First-principles data

- amorphous SiO2 with 1.4 free OH per nm², etch step (*O)2Si(OH)2 + H2O(g) + H2O(g) → (*O)Si(OH)3 + *OH + H2O(g) (H2O breaking the Si-O back bond, with a second H2O as the proton's relay; once the site has reacted with 1 H2O), at the Si that starts bonded to O at 1.61, O at 1.62, O at 1.63 and O at 1.63 Å, whose 1.63 Å bond breaks, 1.45 nm² cell: transition-state theory on HSE06-D3(BJ)//r²SCAN+rVV10 (remark: r2SCAN+rVV10 missed its lab check on barriers; one patch of a glass that a learned potential made; one site of one small amorphous model; the barrier may be largely the molecule's release from another site; the products lie above the transition state; the surface is metastable, as it has a lower form) log10 of the rate constant of crossing the barrier in s⁻¹ (from the adsorbed state, 25 °C) -4.3, log10 of the rate constant of crossing the barrier in s⁻¹ (from the adsorbed state, 250 °C) 3.3, log10 of the rate constant of crossing the barrier in s⁻¹ (from the adsorbed state, 600 °C) 7.5
- Ge(111) with a monolayer of H (one on each outermost Ge atom), etch step (*Ge)GeH(OH)2 → *GeH + Ge(OH)2(g) (Ge(OH)2 leaving), in-plane cell area of 1.25 nm²: transition-state theory on r²SCAN+rVV10 (remark: this method missed its lab check on barriers) log10 of the rate constant of crossing the barrier in s⁻¹ (25 °C) -17.3, log10 of the rate constant of crossing the barrier in s⁻¹ (250 °C) -4.0, log10 of the rate constant of crossing the barrier in s⁻¹ (600 °C) 3.0
- otherwise H-covered Si(110), reaction Ge2H5* + H* → GeH2* + GeH4(g) (elimination from an adsorbed fragment; the group's GeH3 leaves with the other site's H, and its Ge atom bonds to that site) at two bonded surface atoms (Ge-Ge2H5 and Ge-H), 1.25 nm² cell: transition-state theory on r²SCAN+rVV10 (remark: not checked against measurements; the saddle may be that of another motion) log10 of the rate constant of crossing the barrier in s⁻¹ (400 °C) -2.2, log10 of the rate constant of crossing the barrier in s⁻¹ (600 °C) 1.6, log10 of the rate constant of crossing the barrier in s⁻¹ (800 °C) 4.1, log10 of the rate constant of crossing the barrier in s⁻¹ (1000 °C) 5.7
- β-Si3N4(0001) with respective NH2 and NH surface densities of 6.0 and 6.0 nm⁻², reaction N-InMe2* + N2H4 → N-InMe(NHNH2)* + CH4 (co-reactant's ligand exchange; following N-H* + InMe3 → N-InMe2* + CH4; the grafted In is bonded to one N and two NH2 of the surface), simulation cell of area 1.50 nm²: transition-state theory on HSE06-D3(BJ)//r²SCAN+rVV10 (remark: r2SCAN+rVV10 missed its lab check on barriers; other bonds change too) log10 of the rate constant of crossing the barrier in s⁻¹ (from the adsorbed state, 100 °C) -6.9, log10 of the rate constant of crossing the barrier in s⁻¹ (from the adsorbed state, 200 °C) -3.0, log10 of the rate constant of crossing the barrier in s⁻¹ (from the adsorbed state, 300 °C) -0.4, log10 of the rate constant of crossing the barrier in s⁻¹ (from the adsorbed state, 400 °C) 1.4